Ti-doped 4H-SiC (P6₃mc, 3.0×10²¹ cm⁻³, 6.25% of C sites substituted), periodic supercell, dopant charge state q = 0, k site next to 4 Si, undoped r2SCAN cell parameters, site point group C$_{s}$, SOC not included
functional: HSE06 on r2SCAN geometries
remark: not checked against measurements; the structure may be peculiar to so small a cell
calculated mean energy of the third-lowest Ti d level in the gap (above the valence band edge): 2.57 eV
calculated bottom of the third-lowest Ti d level in the gap (above the valence band edge): 2.55 eV
calculated top of the third-lowest Ti d level in the gap (above the valence band edge): 2.62 eV
filling of the third-lowest Ti d level in the gap: 100 %
share on Ti of the third-lowest Ti d level in the gap: 54 %